DFT-PBEsol run on orthorhombic tantalum zirconium molybdenum carbide Ta₂ZrMoC₄ (space group No. 47) finished: density of states within about 0.2 eV of the Fermi energy = 0.349 states/eV per atom, arithmetic mean of the Voigt and Reuss shear moduli = 209.3 GPa, Young's modulus (Voigt–Reuss–Hill average) = 514.8 GPa, isotropic Poisson ratio (VRH) = 0.230, speed of sound (longitudinal, polycrystalline) = 7.315 km/s, v_t (polycrystal) = 4.332 km/s
DFT-r2SCAN run on orthorhombic Mo-Pt compound Mo₅Pt₃ (space group No. 65), in the Nb₅Pt₃ lattice finished: density of states within about 0.2 eV of the Fermi energy = 0.962 states/eV per atom